compound & space group & case & theory & remark & result \\
\hline
MgSc$_3$In$_2$ & P4/mmm & - & GGA-PBEsol & - & DOS within ~0.2 eV of E$_F$ 0.761 states/eV per atom; modulus of rigidity (Hill average) 31.08 GPa; E$_{Hill}$ 80.66 GPa; elastic stiffness c11 76.92 GPa; elastic stiffness c12 58.38 GPa; elastic stiffness c13 61.77 GPa \\
MgTi$_2$C(11-20) surface & P6$_3$/mmc & film thickness 7.7 Å & vdW-DF3-opt2 & - & DOS within ~0.2 eV of E$_F$ 0.971 states/eV per atom \\
Mn$_2$AlO$_6$(10-10) surface & P-31m & film thickness 16.3 Å & optPBE-vdW & - & DOS within ~0.2 eV of E$_F$ 0.406 states/eV per atom; spin polarisation in the vicinity of the Fermi level 98.77 %; largest single-site spin moment (m$_{max}$) 2.488 μB \\
TaPt$_2$(001) surface & Pnma & film thickness 4.3 Å & mBEEF & doubtful: it includes the strain energy of another functional's geometry & surface formation energy 2.01 J/m^2 \\
GaAl$_3$N$_3$As & P3m1 & neutral N vacancy (next to 1 Al and 3 Ga), 32-atom cell, chemical potentials of the pure elements & DFT-LDA & doubtful: it includes the strain energy of another functional's geometry & formation energy E$_f$ 3.70 eV \\
6R-tantalum disulphide & - & Ge on the S site (site 3 of 4), on 1 of 16 sublattice sites & vdW-DF2 & - & substitution energy E$_{sub}$ 3.31 eV \\
PdNi$_2$Ge$_2$Si & P4mm & - & MACE-MPA-0 (machine-learned potential) & - & cell volume per atom 14.2 Å³ per atom \\
Zn$_{11}$CdS$_2$Se$_{10}$ & P1 & intermediate pair configuration & r2SCAN meta-GGA & doubtful: the reference from which the result counts may be unsound & pair interaction energy (negative = attractive) -0.110 eV \\